Calculated properties

transition-state theory on HSE06-D3(BJ)//r2SCAN+rVV10 predicts that the reaction O-H* + SiMe3(NHSiMe3) → O-SiMe2(NHSiMe3)* + CH4 (first ligand exchange) on α-cristobalite SiO2(101) with 4.9 single silanols per nm² (1.63 nm² cell) (remark: r2SCAN+rVV10 missed its lab check on barriers) has a log10 of the rate constant of crossing the barrier in s⁻¹ (from the adsorbed state, 100 °C) of -12.7, a log10 of the rate constant of crossing the barrier in s⁻¹ (from the adsorbed state, 200 °C) of -7.5, a log10 of the rate constant of crossing the barrier in s⁻¹ (from the adsorbed state, 300 °C) of -4.1 and a log10 of the rate constant of crossing the barrier in s⁻¹ (from the adsorbed state, 400 °C) of -1.7.
transition-state theory on r2SCAN+rVV10 gives the reaction SiH2Cl* → SiHCl* + H* (decomposition of an adsorbed fragment; the group's H moves to a surface Si atom that is bonded to its site, and its Si atom bonds to a surface Si atom that is bonded to its site) at neighbouring atoms of two dimers in one row (Si-SiH2Cl and Si-Cl) on otherwise adsorbate-free Si(001)-(2×1) (slab model with a 2.36 nm² lateral cell) (remark: this method missed its lab check on barriers; a bare dimer is flat rather than buckled in some state) a log10 of the rate constant of crossing the barrier in s⁻¹ (400 °C) of 7.8, a log10 of the rate constant of crossing the barrier in s⁻¹ (600 °C) of 8.9, a log10 of the rate constant of crossing the barrier in s⁻¹ (800 °C) of 9.6 and a log10 of the rate constant of crossing the barrier in s⁻¹ (1000 °C) of 10.1.
transition-state theory on r2SCAN+rVV10 gives the reaction PH3(g) → PH2* + H* (dissociative adsorption; PH2 goes to the Si atom and H to the Ge atom) at two neighbouring rebonded atoms at a step's foot (bare Si and bare Ge) on stepped Si(001)-(2×1) with rebonded SB steps, H-terminated except at the reaction site (slab model with a 4.73 nm² lateral cell) (remark: this method missed its lab check on barriers) a log10 of the rate constant of crossing the barrier in s⁻¹ (from the adsorbed state, 400 °C) of 11.7, a log10 of the rate constant of crossing the barrier in s⁻¹ (from the adsorbed state, 600 °C) of 11.8, a log10 of the rate constant of crossing the barrier in s⁻¹ (from the adsorbed state, 800 °C) of 11.9 and a log10 of the rate constant of crossing the barrier in s⁻¹ (from the adsorbed state, 1000 °C) of 12.0.